{"compound": "Sc3RhNi2 (110)", "space_group": "P4/mmm", "system": "6.6 Å thin film", "method": "BEEF-vdW", "remark": "doubtful: it includes the strain energy of another functional's geometry", "surface energy [J/m²]": 1.45}
{"compound": "BaFeTeO6", "space_group": "P312", "system": "(11-20) surface, 7.6 Å film", "method": "HISS", "remark": "doubtful", "CBM depth below vacuum [eV]": 6.92}
{"compound": "MnPt2Zn8", "space_group": "Immm", "system": "(010) surface, 10.5 Å film", "method": "r2SCAN+rVV10", "remark": "not the ground state; doubtful", "DOS spin polarization near EF [%]": -3.22}
{"compound": "MgCdRh8Zn4Ge2", "space_group": "I4/mmm", "method": "HSE", "formation energy per atom [eV atom⁻¹]": -0.66}
{"compound": "Y3NiAl3Ge2", "space_group": "P-62m", "method": "r²SCAN", "DOS within ~0.2 eV of EF [states/eV per atom]": 0.472}
{"compound": "MnFeBr4", "space_group": "R-3m", "system": "tellurium substituting for bromine (next to 3 Mn), substituted fraction x = 1/16", "method": "r²SCAN", "remark": "doubtful: the cells may be in different spin or electronic states, so their differences needn't come from the stated change", "DOS within ~0.4 eV of EF [states/eV per atom]": 0.362, "DOS spin polarization near EF [%]": -36.01}
{"compound": "Ti5TaAl2C4", "space_group": "P-3m1", "system": "neutral missing tantalum atom, 48 atoms per supercell", "method": "r²SCAN", "DOS within ~0.4 eV of EF [states/eV per atom]": 0.264}
{"compound": "LaSnSe (100)", "space_group": "I4/mmm", "system": "8.4 Å thin film", "method": "mBEEF", "workfunction [eV]": 4.53}
{"compound": "Ir2RhAl3", "space_group": "P4/mmm", "system": "neutral missing rhodium atom, 24-atom cell, μi = μi(pure element)", "method": "GGA-PBEsol", "E_form [eV]": 2.18}
{"compound": "chalcopyrite AgAlS2", "method": "GGA-PBEsol", "formation energy per atom [eV atom⁻¹]": -0.76}
{"compound": "Y4Ag3Zn", "space_group": "P4/mmm", "method": "r²SCAN", "formation energy per atom [eV atom⁻¹]": -0.36}
{"compound": "RbAmCO5", "space_group": "P6_3/mmc", "system": "neutral missing carbon atom, 48 atoms per supercell", "method": "GGA-PBEsol", "average outward relaxation of the first-neighbor shell around the defect [Å]": 0.398, "largest displacement magnitude among host-lattice atoms [Å]": 0.668}
{"compound": "La2Y3 (10-11)", "space_group": "R-3m", "system": "9.3 Å thin film", "method": "BEEF-vdW", "workfunction [eV]": 3.16}
{"compound": "Mn4Ir2Co4CuAuAl4", "space_group": "I-42m", "method": "r²SCAN", "net magnetization [μB per atom]": 1.25}
{"compound": "CsTiSeS2", "space_group": "P-1", "system": "(100) surface, 16.1 Å film", "method": "HSEsol+SOC", "ionization potential [eV]": 5.53}
{"compound": "Ca5AuSi2", "space_group": "Fmmm", "system": "Al substituting for Si, 1 in 8", "method": "SOGGA", "DOS within ~0.4 eV of EF [states/eV per atom]": 0.610}
{"compound": "AgBrCl", "system": "freestanding sheet", "method": "HSE", "remark": "doubtful: the run may have ended in a false, metastable or unconverged electronic or spin state", "workfunction [eV]": 6.95}
{"compound": "NbMoAg2Al4", "space_group": "Pmm2", "system": "neutral Mo-on-Al antisite (site 4 of 4), 32-atom cell", "method": "mBEEF", "DOS within ~0.4 eV of EF [states/eV per atom]": 0.601}
{"compound": "Hf4Ti8BiSb3", "space_group": "Cm", "method": "r²SCAN", "formation energy per atom [eV atom⁻¹]": -0.38}
{"compound": "La2RhSi3", "space_group": "P6/mmm", "system": "neutral silicon on the rhodium site, 24-atom cell, μi = μi(pure element)", "method": "r2SCAN-L", "remark": "doubtful: it includes the strain energy of another functional's geometry", "E_form [eV]": 1.56}
{"compound": "Ta4Ga2C", "system": "(100)-oriented film, thickness: approx. 7 Å, indexing: ordered cell, substitution: Zr for outermost Ta", "method": "HSE", "workfunction [eV]": 3.96}
{"compound": "UAl3", "space_group": "Pm-3m", "system": "Sn substituting for Al, 1 in 24", "method": "LDA", "remark": "not the ground state; doubtful", "total spin magnetic moment of the cell [μ_B]": 15.75}
{"compound": "WMo3SSe7", "space_group": "Pm", "system": "antimony substituting for molybdenum (site 1 of 3), substituted fraction x = 1/12", "method": "rVV10", "remark": "doubtful", "total spin magnetic moment of the cell [μ_B]": 0.096, "maximum spin magnetic moment on a single atom [μ_B]": 0.020}
{"compound": "Cs2KLi3Se3O12", "space_group": "Imm2", "method": "HSE", "remark": "doubtful", "mh* (harmonic average over directions) [m_0]": 2.529}